Calculated properties

At the r²SCAN+rVV10 level, CdPbRb2Cl6 [Fm-3m] shows a highest NQR line (Cl) of 9.35 MHz.